Simulation summary

Compound; Symmetry; System; Method; Remark; Isotropic hyperfine coupling constant of ¹⁷⁷Hf [MHz]; Axial part (A∥ − A_iso)/2 of the ¹⁷⁷Hf hyperfine tensor [MHz]
monoclinic HfO2; -; V_O-W_Hf associate, charge +1, spin 1/2, on the O site with 4 Hf at a mean 2.20 Å, about C1 symmetry, nucleus: Hf with 7 O at 2.03 to 2.26 Å, 3.55 Å from the atom with the most spin; r2SCAN on HSE06 geometries; "hardly checked against measurements for such a metal; the isotropic part lacks core polarization"; 9.29; 0.53
HfZrO4; Pc; C on O's site next to W on Hf's site, polar orthorhombic phase, Hf and Zr in alternate (001) planes, charge +1, spin 1/2, on the O site with 2 Hf and 1 Zr at a mean 2.11 Å, about C1 symmetry, nucleus: Hf with 6 O at 2.03 to 2.23 Å and 1 C at 2.36 Å, 2.36 Å from the atom with the most spin; HSE06; "hardly checked against measurements for such a metal; this charge is never the stable one; the isotropic part lacks core polarization"; -10.4; -0.48